First-principles data

r2SCAN run on V_O with added N near the a-Al2O3/a-In3GaZn2O8 interface, 0.6 Å deep in a-In3GaZn2O8, measured from interface 2 (remark: one site in one model; the glass itself may hold the carrier; the same calculation in HSE06 missed its lab check) finished: +1/0 trap level above the valence band edge of amorphous In3GaZn2O8 = 0.60 eV, 0/-1 trap level above the valence band edge of amorphous In3GaZn2O8 = 0.97 eV
HSE06 run on a-HfO2/a-In3GaZn2O8 interface with a nearby oxygen vacancy, site with 1 Ga, 1 In and 1 Zn neighbors in amorphous In3GaZn2O8, 5.5 Å away from interface 2 (remark: one site in one model; a metastable level; the glass itself may hold the carrier; this method missed its lab check) finished: +1/0 trap level above the valence band edge of amorphous In3GaZn2O8 = 2.23 eV, EC − Et (+1/0, a-In3GaZn2O8) = 0.03 eV, +1/0 trap level above the valence band edge of amorphous HfO2 = 2.41 eV, EC − Et (+1/0, a-HfO2) = 3.14 eV